Calculated properties

[r2SCAN+rVV10] Rb4Ca3Br10 in I4/mmm: mean electron effective mass = 0.39 m_e
[r2SCAN+rVV10] Sr₂GaSbTe₅ in Cmc2₁: mean electron effective mass = 0.20 m_e
[r2SCAN+rVV10] Cs₂SiIBr₅ in I4mm: mean electron effective mass = 0.44 m_e
[r2SCAN+rVV10] Na₂Sr₃Br₈ in C2/m: mean electron effective mass = 0.37 m_e
[r2SCAN+rVV10] ZnGa₂Te₄ in I-42m: mean electron effective mass = 0.27 m_e
[r2SCAN meta-GGA] Ta₂CoIrSn₂ in Pm: mean electron effective mass = 2.00 m_e
[r2SCAN+rVV10] AgAs₂Br in P3m1: mean electron effective mass = 0.26 m_e
[r2SCAN+U] Cs2BaU2O7 in I4/mmm: mean electron effective mass = 4.20 m_e
[r2SCAN+U+rVV10] C₆H₁₈Mn₂O₁₆ in P-1: mean electron effective mass = 11.00 m_e
[r2SCAN+rVV10] NaCaB5O6(OH)6·5H2O in P-1: mean electron effective mass = 0.62 m_e
[r2SCAN meta-GGA] InGaSiF6 in P3m1: mean electron effective mass = 1.60 m_e
[r2SCAN meta-GGA] Sr₆Au(CN₂)₂N₃ in P2₁2₁2: mean electron effective mass = 0.71 m_e
[r2SCAN+rVV10] Rb₃Ca₂US₆ in C2/m: mean electron effective mass = 7.40 m_e
[r2SCAN+U] Mg₂NiSbO₆ in P2₁/m: mean electron effective mass = 1.30 m_e
[r2SCAN meta-GGA] Li₂TaNbSe₄ in P-6m2: mean electron effective mass = 0.59 m_e
[r2SCAN+rVV10] C4H10CaN8O6 in P-1: mean electron effective mass = 32.00 m_e
[r2SCAN+rVV10] C₃H₆N₂O₂S in P2₁/c: mean electron effective mass = 2.80 m_e
[r2SCAN+U+rVV10] RbHgFe2Cl8 in C2/m: mean electron effective mass = 0.72 m_e
[r2SCAN+rVV10] Rb₃AcU₂Te₆ in C2/m: mean electron effective mass = 0.46 m_e
[r2SCAN+rVV10] C₁₆H₂₀O₃ in P-1: mean electron effective mass = 6.50 m_e
[r2SCAN+U] LaCe2O4Br in P2/m: mean electron effective mass = 0.55 m_e
[r2SCAN meta-GGA] LuAlCO in P6₃mc: mean electron effective mass = 0.46 m_e
[r2SCAN+rVV10] NdUBr₆ in Amm2: mean electron effective mass = 0.77 m_e
[r2SCAN+rVV10] Tl₂ZnGeS₄ in I-42m: mean electron effective mass = 0.35 m_e
[r2SCAN+rVV10] Tl₂BaTcBr₈ in P2/m: mean electron effective mass = 8.20 m_e
[r2SCAN meta-GGA] Rb₂PuF₇ in C2/c: mean electron effective mass = 31.00 m_e
[r2SCAN+rVV10] SnS2 in Ibam: mean electron effective mass = 0.36 m_e
[r2SCAN+rVV10] SrGdCuTe₃ in Cmcm: mean electron effective mass = 0.58 m_e
[r2SCAN meta-GGA] monazite EuPO₄: mean electron effective mass = 17.00 m_e
[r2SCAN+rVV10] Cs2PaAt6 in Fm-3m: mean electron effective mass = 7.00 m_e
[r2SCAN+U+rVV10] Rb2LiCrCl6 in P-3m1: mean electron effective mass = 4.20 m_e
[r2SCAN+rVV10] RbLiTlBi in R3m: mean electron effective mass = 0.27 m_e